First-principles data

| Formula | Space group | Case | Method | Remark | Result |
|---|---|---|---|---|---|
| monoclinic Ba2SiO4 | P21/m | -3.6% biaxial strain in the (100) plane, other dimensions held | PBEsol+D3(BJ) | doubtful | harmonic average of the effective mass of holes over crystal directions 4.870 m_0 |
| tetragonal LiSr2CuO4 | P4/mmm | - | SevenNet-l3i5 (machine-learned potential) | - | Hill-averaged shear modulus GH 51.35 GPa; Hill-averaged Young's modulus 127.2 GPa; single-crystal elastic constant C11 214.8 GPa; single-crystal elastic constant C12 31.12 GPa; single-crystal elastic constant C13 22.86 GPa; single-crystal elastic constant C33 155.4 GPa |
| tetragonal LaCoSiP | P4/nmm | on the lattice of LaIrSiP | DFT-HSE06 | - | bulk modulus B 42 GPa |
| monoclinic Fe3In4 | C2/m | - | PET-OMat-S (machine-learned potential) | - | cell volume per atom 19.5 Å^3/atom |
| cubic RhPtAgAl | F-43m | - | PET-MAD-S 1.6 (machine-learned potential) | - | cell volume per atom 15.1 Å^3/atom |
| orthorhombic Mg3VO4 | Cmmm | - | revTPSS | - | net magnetic moment μ 0.00 μ_B/atom |
| tetragonal K2NaHfOF5 | I4mm | - | SCAN+rVV10 | doubtful: it includes the strain energy of another functional's geometry | formation energy from the elements -3.44 eV atom⁻¹ |
| tetragonal Fe6Co2MnNi | P4mm | P4mm order with 0% unlike pairs | MEAM (force field) | - | cell volume per atom 11.7 Å^3/atom |